{"formula": "PdSi", "sg": "Pnma", "case": "C in an interstitial position", "xc": "RPBE", "remark": "not checked against measurements; a lower pair with a displaced host atom isn't counted", "formation energy above that of the most favorable C site, at the Pd-rich extreme where the formation energy of a native defect falls to zero [eV]": 0.14, "E_f − E_f,min for C sites at mid-range chemical potentials [eV]": 0.81}
{"formula": "OsSi", "sg": "Pm-3m", "case": "interstitial C next to a vacancy of Os", "xc": "PBEsol", "remark": "not checked against measurements", "formation energy above that of the most favorable C site, at the Os-rich extreme where the formation energy of a native defect falls to zero [eV]": 2.60, "formation energy above that of the most favorable C site, at the Si-rich extreme where the formation energy of a native defect falls to zero [eV]": 0.00, "E_f − E_f,min for C sites at mid-range chemical potentials [eV]": 0.31}